## W3Nb (Pmm2)
DFT (PBEsol) results
intrinsic resistivity at 300 K: 41 μΩ-cm